Simulation summary

Within r²SCAN+rVV10, trimethylindium adsorbed on a full inhibitor layer of aniline (bound by aniline + OH* → C6H6N* + H2O; 4.2 per nm²) on amorphous HfO2 with 6.7 OH per 100 Å² of surface (in-plane cell area 1.19 nm²) (remark: one patch of a glass that a learned potential made) is found to have a minimum In(molecule)–C(inhibitor) distance of 2.92 Å, a z(In, precursor) − z(top heavy atom, undisturbed layer) of -0.2 Å and a net molecular charge in the adsorbed state (Bader partitioning) of -0.04 e.